At the r2SCAN+D3(BJ) level, P-site Se (6-fold site) in Mo2P3 (P-6m2) (1 in 21) shows a N(E) within ~0.4 eV of EF of 0.258 states/eV per atom. According to HSE12s+SOC, the (110) surface of CrB-type YGe (Cmcm) (3.9 Å film) (remark: doubtful: it includes the strain energy of another functional's geometry) has a surface formation energy of 1.67 J/m².